Ti2RuCu2 (I4/mmm) by derived from our DFT code (LDA) and from the RPA on formation and cohesion (on r2SCAN's orbitals) -> excess of the RPA's formation energy over the functional's 0.05 eV per atom
TiTa2VCr5 (P-3m1) by derived from our DFT code (r2SCAN) and from the RPA on formation and cohesion (on r2SCAN's orbitals) -> excess of the RPA's formation energy over the functional's -0.14 eV per atom
B2 ScPt (Pm-3m) by derived from VASP (r2SCAN) and from the RPA on formation and cohesion (on r2SCAN's orbitals) -> excess of the RPA's formation energy over the functional's 0.05 eV per atom
NiAs-type NiTe (P63/mmc) by derived from our DFT code (r2SCAN) and from the RPA on formation and cohesion (on r2SCAN's orbitals) -> excess of the RPA's formation energy over the functional's -0.04 eV per atom
copper(I) hexafluoroarsenate (CuAsF6) (R-3) by derived from our DFT code (r2SCAN) and from the RPA on formation and cohesion (on r2SCAN's orbitals) -> excess of the RPA's formation energy over the functional's 0.07 eV per atom
gamma-CuI (F-43m) by derived from our DFT code (r2SCAN) and from the RPA on formation and cohesion (on r2SCAN's orbitals) -> excess of the RPA's formation energy over the functional's -0.14 eV per atom
ordered CuI0.5Br0.5 (C2/m) by derived from VASP (r2SCAN) and from the RPA on formation and cohesion (on r2SCAN's orbitals) -> excess of the RPA's formation energy over the functional's -0.04 eV per atom
titanium monoarsenide (TiAs) (P63/mmc) by derived from our DFT code (PBEsol) and from the RPA on formation and cohesion (on r2SCAN's orbitals) -> excess of the RPA's formation energy over the functional's 0.04 eV per atom